Relaxed structures from a DFT study of a neutral Mg atom on Ga's site in H-covered GaP(001)-2×2

They can include metastable forms and reference structures, such as a clean host or a free molecule. Learned potentials proposed many of the starting structures, and made any amorphous part.

A slab (Ga55H16MgP64), relaxed in r2SCAN+rVV10 with the first 28 atoms held:
136
Lattice="10.8736 0 0 0 10.8736 0 0 0 32.5" pbc="T T F"
H 0.59 0.59 6
H 6.027 0.59 6
H 2.128 2.128 6
H 7.565 2.128 6
H 4.846 4.846 6
H 10.283 4.846 6
H 0.59 6.027 6
H 6.027 6.027 6
H 2.128 7.565 6
H 7.565 7.565 6
H 4.846 10.283 6
H 10.283 10.283 6
P 1.359 1.359 6.929
P 6.796 1.359 6.929
P 4.078 4.078 6.929
P 9.514 4.078 6.929
P 1.359 6.796 6.929
P 6.796 6.796 6.929
P 4.078 9.514 6.929
P 9.514 9.514 6.929
Ga 2.718 0 8.288
Ga 8.155 0 8.288
Ga 0 2.718 8.288
Ga 5.437 2.718 8.288
Ga 2.718 5.437 8.288
Ga 8.155 5.437 8.288
Ga 0 8.155 8.288
Ga 5.437 8.155 8.288
P 4.072 1.39 9.646
P 9.505 1.394 9.646
P 1.39 4.072 9.646
P 6.831 4.068 9.646
P 4.068 6.831 9.646
P 9.508 6.827 9.646
P 1.394 9.505 9.646
P 6.827 9.508 9.646
Ga 0.028 0.027 10.974
Ga 5.465 0.027 10.987
Ga 2.775 2.776 11.027
Ga 8.212 2.775 11.039
Ga 0.027 5.464 10.988
Ga 5.464 5.464 10.974
Ga 2.776 8.213 11.04
Ga 8.212 8.212 11.027
P 1.393 1.393 12.339
P 6.829 6.83 12.339
P 6.831 1.392 12.358
P 4.128 4.128 12.373
P 9.564 4.128 12.393
P 1.393 6.83 12.358
P 4.128 9.565 12.393
P 9.565 9.564 12.372
Ga 8.199 0.039 13.725
Ga 2.746 0.056 13.725
Ga 0.054 2.745 13.726
Ga 5.477 2.759 13.723
Ga 2.76 5.477 13.725
Ga 8.182 5.491 13.725
Ga 0.039 8.196 13.725
Ga 5.49 8.182 13.726
P 4.106 1.416 15.085
P 9.565 1.389 15.085
P 1.414 4.105 15.084
P 6.826 4.127 15.083
P 4.127 6.828 15.086
P 9.541 6.851 15.085
P 6.853 9.54 15.083
P 1.39 9.565 15.082
Ga 5.48 0.04 16.405
Ga 8.197 2.76 16.412
Ga 0.038 5.475 16.407
Ga 2.76 8.202 16.413
Ga 0.042 0.038 16.475
Ga 2.763 2.765 16.48
Ga 5.474 5.472 16.474
Ga 8.197 8.197 16.481
P 1.406 1.399 17.847
P 6.834 1.403 17.754
P 9.557 4.115 17.756
P 1.397 6.838 17.752
P 6.836 6.829 17.847
P 4.124 9.558 17.754
P 4.115 4.124 17.858
P 9.556 9.556 17.852
Ga 2.812 0.019 19.162
Ga 8.164 0.082 19.159
Ga 5.507 2.724 19.167
Ga 0.012 2.791 19.158
Ga 8.226 5.432 19.163
Ga 2.72 5.524 19.169
Ga 0.071 8.157 19.162
Ga 5.439 8.22 19.155
P 4.173 1.356 20.543
P 9.507 1.459 20.522
P 6.881 4.064 20.526
P 1.344 4.173 20.52
P 9.605 6.771 20.523
P 4.063 6.897 20.535
P 1.465 9.504 20.503
P 6.779 9.603 20.5
Ga 0.062 0.042 21.706
Ga 5.445 5.45 21.746
Ga 8.181 8.19 21.705
Ga 2.781 2.808 21.751
Ga 5.517 0.044 22.023
Ga 8.172 2.743 22.028
Ga 0.04 5.464 22.031
Ga 2.749 8.216 22.03
P 1.387 1.433 23.011
P 6.806 6.85 23.01
P 9.604 9.504 22.975
P 4.164 4.082 23.084
P 6.889 1.345 23.462
P 9.51 4.135 23.478
P 1.412 6.82 23.472
P 4.1 9.601 23.471
Ga 8.451 10.816 24.492
Ga 2.674 0.313 24.6
Ga 0.06 2.558 24.574
Ga 3.001 5.404 24.58
Ga 8.077 5.718 24.604
Ga 5.511 8.017 24.572
Ga 10.712 8.228 24.569
Mg 5.308 2.736 24.858
P 7.492 8.92 25.705
P 0.736 10.189 25.716
P 1.962 3.488 25.781
P 6.191 4.919 25.939
P 10.048 0.853 26.01
P 9.039 7.371 26.037
P 4.577 6.423 26.072
P 3.342 1.862 26.264
H 7.172 9.306 27.028
H 1.091 9.867 27.047
H 1.545 3.923 27.062
H 6.671 4.928 27.269

A slab (Ga55H16MgP64), relaxed in r2SCAN+rVV10 with the first 28 atoms held:
136
Lattice="10.8736 0 0 0 10.8736 0 0 0 32.5" pbc="T T F"
H 0.59 0.59 6
H 6.027 0.59 6
H 2.128 2.128 6
H 7.565 2.128 6
H 4.846 4.846 6
H 10.283 4.846 6
H 0.59 6.027 6
H 6.027 6.027 6
H 2.128 7.565 6
H 7.565 7.565 6
H 4.846 10.283 6
H 10.283 10.283 6
P 1.359 1.359 6.929
P 6.796 1.359 6.929
P 4.078 4.078 6.929
P 9.514 4.078 6.929
P 1.359 6.796 6.929
P 6.796 6.796 6.929
P 4.078 9.514 6.929
P 9.514 9.514 6.929
Ga 2.718 0 8.288
Ga 8.155 0 8.288
Ga 0 2.718 8.288
Ga 5.437 2.718 8.288
Ga 2.718 5.437 8.288
Ga 8.155 5.437 8.288
Ga 0 8.155 8.288
Ga 5.437 8.155 8.288
P 4.073 1.389 9.646
P 9.505 1.393 9.645
P 1.389 4.073 9.646
P 6.831 4.067 9.644
P 4.067 6.831 9.645
P 9.509 6.826 9.646
P 1.393 9.505 9.645
P 6.826 9.51 9.646
Ga 0.026 0.026 10.974
Ga 5.463 0.026 10.992
Ga 2.773 2.773 11.027
Ga 8.211 2.773 11.041
Ga 0.026 5.463 10.992
Ga 5.463 5.462 10.971
Ga 2.772 8.211 11.041
Ga 8.209 8.209 11.027
P 1.391 1.391 12.337
P 6.825 6.825 12.335
P 6.829 1.392 12.362
P 4.129 4.128 12.368
P 9.562 4.125 12.395
P 1.392 6.829 12.362
P 4.125 9.562 12.395
P 9.563 9.563 12.37
Ga 8.197 0.035 13.728
Ga 2.742 0.054 13.728
Ga 0.053 2.741 13.728
Ga 5.474 2.764 13.727
Ga 2.765 5.475 13.726
Ga 8.174 5.488 13.727
Ga 0.034 8.196 13.729
Ga 5.487 8.173 13.726
P 4.1 1.421 15.081
P 9.564 1.387 15.088
P 1.421 4.099 15.078
P 6.823 4.128 15.092
P 4.127 6.823 15.093
P 9.53 6.851 15.082
P 6.851 9.529 15.078
P 1.386 9.564 15.086
Ga 5.475 0.035 16.386
Ga 8.196 2.758 16.42
Ga 0.038 5.472 16.386
Ga 2.756 8.198 16.42
Ga 0.037 0.036 16.485
Ga 2.765 2.767 16.494
Ga 5.474 5.472 16.495
Ga 8.187 8.19 16.494
P 6.832 1.378 17.738
P 9.572 4.119 17.743
P 1.379 6.831 17.738
P 4.119 9.572 17.743
P 1.399 1.4 17.858
P 4.118 4.119 17.878
P 6.832 6.832 17.874
P 9.551 9.552 17.863
Ga 2.8 0.008 19.17
Ga 8.156 0.079 19.172
Ga 5.533 2.703 19.168
Ga 0 2.793 19.172
Ga 8.246 5.419 19.168
Ga 2.711 5.541 19.169
Ga 0.07 8.148 19.17
Ga 5.411 8.238 19.169
P 4.17 1.345 20.546
P 9.511 1.44 20.546
P 6.965 3.985 20.476
P 1.345 4.17 20.529
P 9.605 6.781 20.546
P 3.986 6.964 20.498
P 1.439 9.512 20.521
P 6.781 9.605 20.529
Ga 0.047 0.03 21.729
Mg 5.483 5.468 21.693
Ga 2.737 2.752 21.756
Ga 8.2 8.215 21.756
Ga 5.486 0.029 22.039
Ga 8.197 2.755 22.033
Ga 0.048 5.465 22.039
Ga 2.731 8.221 22.027
P 1.386 1.382 23.036
P 9.569 9.564 23.036
P 4.07 4.064 23.072
P 6.887 6.881 23.071
P 6.83 1.397 23.503
P 9.553 4.121 23.504
P 1.398 6.834 23.498
P 4.117 9.553 23.498
Ga 2.7 0.26 24.609
Ga 0.105 2.541 24.603
Ga 5.218 2.799 24.624
Ga 2.97 5.389 24.61
Ga 8.153 5.735 24.624
Ga 5.564 7.983 24.61
Ga 10.693 8.252 24.61
Ga 8.412 10.847 24.603
P 6.194 4.757 25.748
P 2.028 3.455 25.803
P 7.497 8.924 25.803
P 0.756 10.196 25.755
P 10.074 0.878 26.062
P 3.575 1.891 26.12
P 4.638 6.314 26.058
P 9.061 7.376 26.12
H 1.642 3.742 27.134
H 6.527 4.427 27.084
H 7.211 9.311 27.134
H 1.095 9.859 27.087

A slab (Ga55H16MgP64), relaxed in r2SCAN+rVV10 with the first 28 atoms held:
136
Lattice="10.8736 0 0 0 10.8736 0 0 0 32.5" pbc="T T F"
H 0.59 0.59 6
H 6.027 0.59 6
H 2.128 2.128 6
H 7.565 2.128 6
H 4.846 4.846 6
H 10.283 4.846 6
H 0.59 6.027 6
H 6.027 6.027 6
H 2.128 7.565 6
H 7.565 7.565 6
H 4.846 10.283 6
H 10.283 10.283 6
P 1.359 1.359 6.929
P 6.796 1.359 6.929
P 4.078 4.078 6.929
P 9.514 4.078 6.929
P 1.359 6.796 6.929
P 6.796 6.796 6.929
P 4.078 9.514 6.929
P 9.514 9.514 6.929
Ga 2.718 0 8.288
Ga 8.155 0 8.288
Ga 0 2.718 8.288
Ga 5.437 2.718 8.288
Ga 2.718 5.437 8.288
Ga 8.155 5.437 8.288
Ga 0 8.155 8.288
Ga 5.437 8.155 8.288
P 4.072 1.39 9.646
P 9.506 1.392 9.645
P 1.39 4.072 9.646
P 6.829 4.069 9.644
P 4.069 6.83 9.645
P 9.509 6.826 9.646
P 1.393 9.505 9.645
P 6.827 9.509 9.646
Ga 0.027 0.025 10.977
Ga 5.464 0.027 10.99
Ga 2.773 2.773 11.029
Ga 8.21 2.773 11.034
Ga 0.025 5.462 10.99
Ga 5.463 5.463 10.978
Ga 2.773 8.21 11.037
Ga 8.21 8.21 11.029
P 1.391 1.39 12.342
P 6.827 6.827 12.342
P 6.831 1.395 12.356
P 4.127 4.127 12.375
P 9.56 4.123 12.389
P 1.392 6.829 12.357
P 4.125 9.562 12.39
P 9.564 9.563 12.375
Ga 2.746 0.05 13.727
Ga 8.197 0.043 13.727
Ga 0.045 2.741 13.726
Ga 5.479 2.759 13.727
Ga 2.757 5.476 13.727
Ga 8.179 5.483 13.727
Ga 0.039 8.193 13.728
Ga 5.486 8.181 13.727
P 4.109 1.41 15.081
P 9.563 1.388 15.094
P 1.405 4.104 15.078
P 6.825 4.126 15.093
P 4.123 6.828 15.089
P 9.541 6.841 15.081
P 6.847 9.546 15.078
P 1.391 9.56 15.087
Ga 5.479 0.039 16.416
Ga 8.195 2.76 16.429
Ga 0.034 5.468 16.416
Ga 2.758 8.197 16.425
Ga 0.042 0.031 16.483
Ga 2.757 2.76 16.461
Ga 5.47 5.477 16.483
Ga 8.195 8.197 16.461
P 1.419 1.397 17.838
P 6.833 1.395 17.768
P 4.094 4.117 17.841
P 9.556 4.118 17.773
P 1.395 6.831 17.765
P 6.833 6.857 17.837
P 9.554 9.532 17.842
P 4.12 9.556 17.769
Ga 2.801 0.012 19.177
Ga 8.19 0.069 19.158
Ga 5.498 2.745 19.156
Ga 0.01 2.76 19.158
Ga 2.719 5.51 19.178
Ga 8.204 5.454 19.156
Ga 0.067 8.149 19.177
Ga 5.442 8.23 19.178
P 4.18 1.349 20.549
P 9.535 1.417 20.493
P 6.852 4.099 20.471
P 1.337 4.164 20.533
P 9.602 6.771 20.549
P 1.459 9.492 20.531
P 6.788 9.614 20.533
P 4.055 6.896 20.552
Ga 0.044 0.034 21.716
Ga 2.752 2.763 21.746
Ga 5.485 5.466 21.717
Ga 8.189 8.2 21.746
Ga 2.746 8.206 22.038
Ga 5.493 0.034 22.062
Mg 8.182 2.771 22.099
Ga 0.043 5.458 22.063
P 1.384 1.408 23.045
P 4.132 4.104 23.046
P 6.847 6.82 23.046
P 9.544 9.567 23.045
P 1.406 6.845 23.495
P 4.106 9.546 23.496
P 6.765 1.327 23.617
P 9.624 4.187 23.618
Ga 2.695 0.269 24.606
Ga 0.112 2.561 24.645
Ga 2.979 5.408 24.6
Ga 5.544 7.974 24.6
Ga 10.684 8.257 24.606
Ga 8.392 10.841 24.645
Ga 5.242 2.795 24.65
Ga 8.157 5.712 24.65
P 2.05 3.478 25.789
P 6.192 4.761 25.772
P 7.474 8.902 25.788
P 0.76 10.192 25.754
P 10.081 0.872 26.079
P 3.58 1.912 26.104
P 4.633 6.32 26.062
P 9.04 7.373 26.105
H 1.707 3.843 27.112
H 6.517 4.437 27.111
H 7.11 9.248 27.111
H 1.109 9.845 27.081

A slab (Ga55H16MgP64), relaxed in r2SCAN+rVV10 with the first 28 atoms held:
136
Lattice="10.8736 0 0 0 10.8736 0 0 0 32.5" pbc="T T F"
H 0.59 0.59 6
H 6.027 0.59 6
H 2.128 2.128 6
H 7.565 2.128 6
H 4.846 4.846 6
H 10.283 4.846 6
H 0.59 6.027 6
H 6.027 6.027 6
H 2.128 7.565 6
H 7.565 7.565 6
H 4.846 10.283 6
H 10.283 10.283 6
P 1.359 1.359 6.929
P 6.796 1.359 6.929
P 4.078 4.078 6.929
P 9.514 4.078 6.929
P 1.359 6.796 6.929
P 6.796 6.796 6.929
P 4.078 9.514 6.929
P 9.514 9.514 6.929
Ga 2.718 0 8.288
Ga 8.155 0 8.288
Ga 0 2.718 8.288
Ga 5.437 2.718 8.288
Ga 2.718 5.437 8.288
Ga 8.155 5.437 8.288
Ga 0 8.155 8.288
Ga 5.437 8.155 8.288
P 4.075 1.39 9.643
P 9.506 1.392 9.647
P 1.389 4.074 9.647
P 6.828 4.067 9.643
P 4.069 6.829 9.647
P 9.51 6.826 9.644
P 1.392 9.505 9.644
P 6.826 9.51 9.647
Ga 0.026 0.023 10.979
Ga 5.463 0.029 10.992
Ga 2.776 2.773 11.026
Ga 8.203 2.769 11.04
Ga 0.023 5.463 10.992
Ga 5.46 5.456 10.977
Ga 2.77 8.21 11.04
Ga 8.209 8.207 11.027
P 1.398 1.389 12.334
P 6.828 6.819 12.334
P 6.827 1.39 12.369
P 4.125 4.123 12.38
P 9.553 4.126 12.388
P 1.388 6.829 12.363
P 4.122 9.569 12.388
P 9.563 9.559 12.375
Ga 8.197 0.032 13.736
Ga 2.747 0.056 13.736
Ga 0.05 2.741 13.707
Ga 5.471 2.756 13.743
Ga 2.754 5.474 13.733
Ga 8.172 5.482 13.736
Ga 0.034 8.193 13.737
Ga 5.485 8.177 13.707
P 4.1 1.41 15.106
P 9.583 1.387 15.075
P 1.391 4.099 15.072
P 6.822 4.125 15.104
P 4.124 6.842 15.074
P 9.534 6.844 15.096
P 6.846 9.514 15.072
P 1.388 9.565 15.094
Ga 5.496 0.021 16.407
Ga 8.204 2.734 16.413
Ga 0.031 5.466 16.42
Ga 2.759 8.198 16.425
Ga 0.039 0.038 16.492
Ga 2.745 2.784 16.484
Ga 5.446 5.482 16.479
Ga 8.188 8.191 16.497
P 6.88 1.345 17.712
P 9.55 4.111 17.774
P 4.055 4.176 17.822
P 1.375 6.85 17.766
P 4.119 9.553 17.774
P 1.403 1.395 17.872
P 6.832 6.824 17.872
P 9.557 9.546 17.875
Ga 8.157 0.077 19.162
Mg 5.497 2.717 19.191
Ga -0.001 2.784 19.184
Ga 8.241 5.443 19.199
Ga 2.706 5.528 19.157
Ga 0.064 8.158 19.181
Ga 5.437 8.222 19.184
Ga 2.791 10.866 19.199
P 1.35 4.165 20.54
P 1.441 9.483 20.549
P 6.779 9.607 20.543
P 4.121 1.262 20.634
P 9.491 1.452 20.558
P 6.959 4.106 20.611
P 9.62 6.785 20.566
P 4.06 6.881 20.556
Ga 0.04 0.036 21.748
Ga 8.183 8.198 21.75
Ga 2.742 2.737 21.759
Ga 5.503 5.478 21.757
Ga 5.464 0 22.079
Ga 8.207 2.787 22.079
Ga 0.055 5.454 22.058
Ga 2.754 8.195 22.058
P 4.118 4.111 23.037
P 9.55 9.553 23.049
P 1.367 1.405 23.073
P 6.822 6.861 23.074
P 6.84 1.389 23.503
P 9.573 4.119 23.542
P 1.402 6.827 23.51
P 4.109 9.529 23.542
Ga 2.685 0.255 24.622
Ga 5.26 2.811 24.608
Ga 2.984 5.4 24.62
Ga 8.13 5.7 24.623
Ga 10.693 8.255 24.619
Ga 8.41 10.847 24.631
Ga 0.095 2.536 24.666
Ga 5.534 7.975 24.668
P 2.047 3.471 25.768
P 6.203 4.739 25.753
P 7.474 8.921 25.78
P 0.756 10.185 25.763
P 10.06 0.866 26.092
P 3.608 1.906 26.061
P 4.635 6.292 26.081
P 9.038 7.353 26.07
H 1.732 3.818 27.103
H 6.547 4.393 27.081
H 7.17 9.27 27.117
H 1.094 9.836 27.091

A slab (Ga55H16MgP64), relaxed in r2SCAN+rVV10 with the first 28 atoms held:
136
Lattice="10.8736 0 0 0 10.8736 0 0 0 32.5" pbc="T T F"
H 0.59 0.59 6
H 6.027 0.59 6
H 2.128 2.128 6
H 7.565 2.128 6
H 4.846 4.846 6
H 10.283 4.846 6
H 0.59 6.027 6
H 6.027 6.027 6
H 2.128 7.565 6
H 7.565 7.565 6
H 4.846 10.283 6
H 10.283 10.283 6
P 1.359 1.359 6.929
P 6.796 1.359 6.929
P 4.078 4.078 6.929
P 9.514 4.078 6.929
P 1.359 6.796 6.929
P 6.796 6.796 6.929
P 4.078 9.514 6.929
P 9.514 9.514 6.929
Ga 2.718 0 8.288
Ga 8.155 0 8.288
Ga 0 2.718 8.288
Ga 5.437 2.718 8.288
Ga 2.718 5.437 8.288
Ga 8.155 5.437 8.288
Ga 0 8.155 8.288
Ga 5.437 8.155 8.288
P 4.071 1.393 9.642
P 9.508 1.39 9.648
P 1.393 4.071 9.641
P 6.829 4.07 9.65
P 9.505 6.827 9.642
P 1.39 9.508 9.647
P 6.827 9.505 9.641
P 4.07 6.829 9.65
Ga 0.023 0.023 10.988
Ga 5.459 0.023 10.974
Ga 2.773 2.773 11.034
Ga 8.207 2.766 11.045
Ga 0.023 5.459 10.974
Ga 5.46 5.46 10.991
Ga 2.766 8.207 11.045
Ga 8.2 8.2 11.034
P 6.825 1.368 12.348
P 1.368 6.825 12.348
P 1.391 1.391 12.351
P 4.122 4.122 12.388
P 9.579 4.122 12.379
P 6.825 6.825 12.357
P 4.122 9.579 12.379
P 9.556 9.556 12.381
Ga 8.186 0.028 13.74
Ga 2.743 0.05 13.74
Ga 0.05 2.743 13.74
Ga 5.493 2.742 13.725
Ga 2.742 5.493 13.725
Ga 8.187 5.458 13.725
Ga 0.027 8.186 13.74
Ga 5.457 8.186 13.725
P 6.87 4.07 15.044
P 4.07 6.87 15.046
P 4.101 1.413 15.105
P 9.57 1.371 15.103
P 1.412 4.101 15.103
P 9.528 6.84 15.105
P 6.84 9.528 15.103
P 1.371 9.57 15.101
Ga 5.469 0.031 16.429
Ga 8.195 2.748 16.408
Ga 0.032 5.468 16.429
Ga 2.747 8.196 16.408
Ga 0.032 0.031 16.493
Ga 2.749 2.751 16.517
Mg 5.468 5.466 16.513
Ga 8.193 8.194 16.518
P 6.827 1.398 17.78
P 9.542 4.113 17.784
P 1.398 6.827 17.78
P 4.113 9.542 17.783
P 1.381 1.381 17.883
P 9.559 9.559 17.887
P 4.047 4.047 17.967
P 6.892 6.892 17.962
Ga 8.15 0.077 19.189
Ga 5.484 2.693 19.209
Ga 10.864 2.789 19.189
Ga 2.7 5.489 19.209
Ga 8.245 5.458 19.209
Ga 0.071 8.143 19.189
Ga 5.452 8.239 19.209
Ga 2.795 10.87 19.189
P 6.886 4.054 20.548
P 4.167 1.311 20.594
P 9.487 1.452 20.567
P 1.314 4.165 20.579
P 9.628 6.772 20.594
P 4.051 6.889 20.563
P 1.449 9.491 20.552
P 6.775 9.625 20.579
Ga 5.474 5.466 21.746
Ga 0.037 0.03 21.752
Ga 2.746 2.754 21.756
Ga 8.187 8.196 21.756
Ga 5.481 0.023 22.1
Ga 8.174 2.767 22.07
Ga 0.044 5.46 22.099
Ga 2.746 8.195 22.071
P 1.39 1.39 23.055
P 4.112 4.112 23.051
P 6.828 6.829 23.05
P 9.551 9.551 23.056
P 6.832 1.4 23.527
P 9.541 4.109 23.527
P 1.4 6.832 23.526
P 4.108 9.541 23.527
Ga 2.685 0.251 24.636
Ga 0.097 2.531 24.636
Ga 5.252 2.822 24.634
Ga 2.976 5.406 24.635
Ga 8.12 5.69 24.634
Ga 5.536 7.966 24.635
Ga 10.691 8.257 24.636
Ga 8.411 10.845 24.636
P 2.027 3.478 25.755
P 6.195 4.747 25.762
P 7.464 8.915 25.756
P 0.759 10.183 25.763
P 10.066 0.876 26.071
P 3.594 1.912 26.064
P 4.63 6.312 26.07
P 9.03 7.348 26.063
H 1.692 3.815 27.087
H 6.536 4.407 27.092
H 7.127 9.252 27.087
H 1.097 9.845 27.094

A slab (Ga55H16MgP64), relaxed in r2SCAN+rVV10 with the first 28 atoms held:
136
Lattice="10.8736 0 0 0 10.8736 0 0 0 32.5" pbc="T T F"
H 0.59 0.59 6
H 6.027 0.59 6
H 2.128 2.128 6
H 7.565 2.128 6
H 4.846 4.846 6
H 10.283 4.846 6
H 0.59 6.027 6
H 6.027 6.027 6
H 2.128 7.565 6
H 7.565 7.565 6
H 4.846 10.283 6
H 10.283 10.283 6
P 1.359 1.359 6.929
P 6.796 1.359 6.929
P 4.078 4.078 6.929
P 9.514 4.078 6.929
P 1.359 6.796 6.929
P 6.796 6.796 6.929
P 4.078 9.514 6.929
P 9.514 9.514 6.929
Ga 2.718 0 8.288
Ga 8.155 0 8.288
Ga 0 2.718 8.288
Ga 5.437 2.718 8.288
Ga 2.718 5.437 8.288
Ga 8.155 5.437 8.288
Ga 0 8.155 8.288
Ga 5.437 8.155 8.288
P 4.08 1.385 9.641
P 1.382 4.077 9.641
P 6.829 4.069 9.65
P 4.068 6.83 9.647
P 9.514 6.819 9.641
P 1.393 9.505 9.647
P 6.822 9.517 9.641
P 9.506 1.393 9.65
Ga 0.025 0.021 10.985
Ga 5.466 0.029 11.003
Ga 2.768 2.768 11.007
Ga 0.018 5.454 11.003
Ga 5.458 5.461 10.985
Ga 2.769 8.206 11.047
Ga 8.204 8.205 11.007
Ga 8.206 2.769 11.052
P 1.408 1.389 12.328
P 6.825 6.845 12.328
P 6.827 1.39 12.38
P 4.102 4.121 12.359
P 9.558 4.122 12.411
P 1.387 6.824 12.37
P 9.558 9.539 12.359
P 4.125 9.561 12.401
Ga 8.215 0.02 13.729
Ga 2.741 0.051 13.74
Ga 0.059 2.714 13.727
Ga 5.456 2.778 13.729
Ga 2.752 5.464 13.74
Ga 8.151 5.496 13.727
Ga 0.027 8.188 13.74
Ga 5.487 8.178 13.74
P 9.62 1.324 15.047
P 6.76 4.183 15.046
P 4.101 1.409 15.104
P 1.403 4.096 15.102
P 4.109 6.832 15.102
P 9.532 6.84 15.104
P 1.396 9.546 15.1
P 6.845 9.538 15.103
Ga 5.459 0.022 16.442
Mg 8.188 2.753 16.425
Ga 0.039 5.475 16.442
Ga 2.752 8.19 16.429
Ga 0.041 0.021 16.477
Ga 2.752 2.754 16.503
Ga 5.46 5.476 16.477
Ga 8.189 8.191 16.503
P 6.769 1.333 17.84
P 9.606 4.17 17.844
P 1.402 6.839 17.785
P 4.099 9.537 17.79
P 1.387 1.392 17.88
P 4.115 4.111 17.884
P 6.829 6.824 17.88
P 9.547 9.553 17.884
Ga 2.787 0.006 19.191
Ga 8.131 0.059 19.204
Ga 5.489 2.689 19.204
Ga 0.008 2.806 19.204
Ga 2.72 5.504 19.191
Ga 8.249 5.452 19.204
Ga 0.061 8.151 19.191
Ga 5.437 8.218 19.191
P 6.884 4.055 20.545
P 4.147 1.334 20.593
P 9.489 1.45 20.56
P 1.358 4.166 20.577
P 9.606 6.792 20.593
P 4.055 6.884 20.568
P 1.444 9.495 20.553
P 6.773 9.581 20.578
Ga 0.032 0.034 21.753
Ga 2.747 2.756 21.788
Ga 5.479 5.461 21.753
Ga 8.184 8.193 21.788
Ga 5.477 0.02 22.076
Ga 8.178 2.762 22.064
Ga 0.047 5.463 22.075
Ga 2.742 8.199 22.069
P 1.382 1.39 23.065
P 4.121 4.113 23.066
P 6.827 6.819 23.065
P 9.55 9.558 23.066
P 6.831 1.393 23.517
P 9.547 4.11 23.517
P 1.396 6.833 23.522
P 4.107 9.544 23.522
Ga 2.682 0.251 24.638
Ga 0.092 2.533 24.642
Ga 5.258 2.817 24.642
Ga 2.976 5.407 24.639
Ga 8.124 5.684 24.642
Ga 5.534 7.965 24.639
Ga 10.691 8.259 24.638
Ga 8.408 10.849 24.642
P 2.027 3.478 25.758
P 6.199 4.742 25.773
P 7.463 8.915 25.759
P 0.755 10.186 25.77
P 10.062 0.879 26.082
P 3.593 1.91 26.067
P 4.632 6.31 26.077
P 9.031 7.349 26.067
H 1.695 3.816 27.091
H 6.533 4.409 27.106
H 7.125 9.247 27.091
H 1.094 9.848 27.101

A slab (Ga55H16MgP64), relaxed in r2SCAN+rVV10 with the first 28 atoms held:
136
Lattice="10.8736 0 0 0 10.8736 0 0 0 32.5" pbc="T T F"
H 0.59 0.59 6
H 6.027 0.59 6
H 2.128 2.128 6
H 7.565 2.128 6
H 4.846 4.846 6
H 10.283 4.846 6
H 0.59 6.027 6
H 6.027 6.027 6
H 2.128 7.565 6
H 7.565 7.565 6
H 4.846 10.283 6
H 10.283 10.283 6
P 1.359 1.359 6.929
P 6.796 1.359 6.929
P 4.078 4.078 6.929
P 9.514 4.078 6.929
P 1.359 6.796 6.929
P 6.796 6.796 6.929
P 4.078 9.514 6.929
P 9.514 9.514 6.929
Ga 2.718 0 8.288
Ga 8.155 0 8.288
Ga 0 2.718 8.288
Ga 5.437 2.718 8.288
Ga 2.718 5.437 8.288
Ga 8.155 5.437 8.288
Ga 0 8.155 8.288
Ga 5.437 8.155 8.288
P 9.522 1.389 9.636
P 1.372 4.077 9.637
P 4.066 6.844 9.636
P 6.826 9.495 9.634
P 4.076 1.385 9.653
P 6.828 4.073 9.653
P 9.513 6.822 9.651
P 1.39 9.51 9.651
Ga 0.023 0.023 10.992
Ga 5.479 0.01 10.989
Ga 8.207 2.743 11.033
Ga 2.758 2.784 11.023
Ga 0.017 5.454 11.007
Ga 5.432 5.466 10.976
Ga 2.764 8.205 11.049
Ga 8.199 8.197 11.035
P 6.877 1.327 12.315
P 4.071 4.17 12.333
P 1.39 1.388 12.357
P 9.547 4.117 12.405
P 1.373 6.834 12.378
P 6.819 6.819 12.355
P 9.569 9.54 12.385
P 4.118 9.562 12.406
Ga 8.193 0.019 13.718
Ga 0.04 2.736 13.743
Ga 2.744 5.469 13.72
Ga 0.027 8.185 13.744
Ga 5.476 8.172 13.742
Ga 2.726 0.037 13.76
Mg 5.468 2.739 13.752
Ga 8.175 5.487 13.759
P 9.546 1.381 15.107
P 1.406 4.093 15.108
P 4.116 6.812 15.109
P 9.539 6.851 15.116
P 1.365 9.545 15.115
P 6.836 9.537 15.107
P 4.026 1.345 15.183
P 6.87 4.185 15.179
Ga 5.439 0.011 16.446
Ga 8.196 2.771 16.449
Ga 0.029 5.457 16.43
Ga 2.751 8.183 16.435
Ga 0.02 0.033 16.5
Ga 2.726 2.728 16.524
Ga 5.481 5.482 16.518
Ga 8.175 8.191 16.505
P 6.822 1.387 17.778
P 9.563 4.106 17.813
P 1.387 6.822 17.785
P 4.105 9.521 17.814
P 1.361 1.387 17.912
P 4.102 4.109 17.884
P 6.822 6.847 17.911
P 9.538 9.547 17.889
Ga 8.142 0.074 19.194
Ga 5.496 2.708 19.186
Ga 10.86 2.78 19.227
Ga 8.223 5.436 19.195
Ga 2.714 5.502 19.195
Ga 0.06 8.145 19.19
Ga 5.423 8.216 19.227
Ga 2.78 10.867 19.196
P 4.162 1.331 20.566
P 9.473 1.444 20.582
P 6.877 4.05 20.551
P 1.338 4.164 20.567
P 9.601 6.77 20.571
P 4.042 6.875 20.582
P 1.438 9.485 20.556
P 6.769 9.607 20.566
Ga 0.028 0.023 21.759
Ga 2.747 2.75 21.762
Ga 5.468 5.455 21.761
Ga 8.18 8.191 21.76
Ga 5.472 0.025 22.078
Ga 8.165 2.759 22.079
Ga 0.038 5.459 22.077
Ga 2.731 8.193 22.078
P 1.386 1.387 23.051
P 4.109 4.101 23.061
P 6.823 6.824 23.051
P 9.542 9.542 23.058
P 6.819 1.391 23.522
P 9.539 4.109 23.514
P 1.384 6.826 23.521
P 4.102 9.545 23.515
Ga 2.678 0.249 24.635
Ga 0.092 2.53 24.63
Ga 5.245 2.813 24.645
Ga 2.965 5.4 24.634
Ga 8.116 5.687 24.634
Ga 5.529 7.966 24.63
Ga 10.681 8.25 24.64
Ga 8.4 10.838 24.634
P 2.017 3.474 25.753
P 6.19 4.743 25.758
P 7.454 8.912 25.753
P 0.751 10.179 25.757
P 10.057 0.874 26.061
P 3.582 1.905 26.067
P 4.621 6.311 26.061
P 9.021 7.344 26.064
H 1.678 3.811 27.084
H 6.53 4.414 27.091
H 7.114 9.247 27.084
H 1.089 9.846 27.089
